Computed values

HfSnO4 (C2/m, no. 12) / DFT (PBEsol) / crystallographic density D_x: 7.227 g cm⁻³ / mean nearest-neighbor separation: 2.045 Å / cell parameter a: 11.28 Å / lattice constant b: 3.951 Å / cell length c: 7.951 Å / β angle of the conventional unit cell: 110.5 °
ordered Hf0.25Zr0.75C (Pm-3m, no. 221) / DFT (PBEsol) / crystallographic density D_x: 8.236 g cm⁻³ / mean nearest-neighbor separation: 2.327 Å / cell parameter a: 4.655 Å / mean bond length at the Zr site for 6-fold coordination: 2.327 Å / mean bond length at the Hf site for 6-fold coordination: 2.327 Å
H5AsP2O10 (P-1, no. 2) / r2SCAN+D3(BJ) / crystallographic density D_x: 2.970 g cm⁻³ / mean nearest-neighbor separation: 1.247 Å / cell parameter a: 4.532 Å / lattice constant b: 5.535 Å / cell length c: 6.985 Å / mean bond length at the As site for 4-fold coordination: 1.804 Å
NbVO5 (P2/m) / r2SCAN meta-GGA / crystallographic density D_x: 3.500 g cm⁻³ / cell parameter a: 5.106 Å / lattice constant b: 3.399 Å / cell length c: 12.24 Å / β angle of the conventional unit cell: 91.66 ° / mean bond length at the Nb site for 5-fold coordination: 1.931 Å
lithium digermanate (Ccc2, no. 37) / DFT-LDA / crystallographic density D_x: 3.638 g cm⁻³ / mean nearest-neighbor separation: 1.763 Å / cell parameter a: 5.874 Å / lattice constant b: 15.18 Å / cell length c: 4.896 Å / mean bond length at the Ge site for 4-fold coordination: 1.749 Å
W3VO8 (Cm, no. 8) / DFT (PBEsol) / crystallographic density D_x: 8.610 g cm⁻³ / mean nearest-neighbor separation: 1.904 Å / cell parameter a: 11.88 Å / lattice constant b: 3.982 Å / cell length c: 6.393 Å / β angle of the conventional unit cell: 111.3 °
Mg2Ge2C2SeS (Fmm2, no. 42) / r2SCAN meta-GGA / crystallographic density D_x: 3.930 g cm⁻³ / mean nearest-neighbor separation: 2.124 Å / cell parameter a: 6.742 Å / lattice constant b: 7.374 Å / cell length c: 11.18 Å / mean bond length at the S site for 4-fold coordination: 2.452 Å
ZrTiV2Co4Si4 (Pm, no. 6) / DFT (PBE) / crystallographic density D_x: 6.274 g cm⁻³ / mean nearest-neighbor separation: 2.370 Å / cell parameter a: 6.135 Å / lattice constant b: 3.660 Å / cell length c: 6.943 Å / β angle of the conventional unit cell: 90.35 °